* cubic gallium monoarsenide, beryllium substitutional on gallium complexed with a sulfur substitutional on arsenic (Be_Ga–S_As), charge 0, atom: Be with 1 S at 2.29 Å and 3 As at 2.30 Å, part of the defect: HSE06 ΔSCF on r²SCAN geometries (remark: such values missed their lab check, which had only other elements; one k-point can split like atoms by about 0.3 eV) Be 1s core-level shift with respect to Be_Ga in the -1 charge state 0.86 eV